DFT results

crystal; system; theory; remark; activation free energy at 25 °C (largest rise from the reactants or any earlier minimum) [kJ mol⁻¹]; log10 of the pseudo-first-order Eyring rate constant per bond in s⁻¹ at 25 °C and 1 mol/L etchant
Si-O bond breaking by HF2⁻(aq) in SiO2 modeled as a Si(OH)3-OSi(OH)3 cluster; microsolvated by 3 extra waters, 1 mol/L etchant, associative route; PBE0-D3(BJ)/SMD//B3LYP-D4; this method missed its lab check; 51.3; 3.8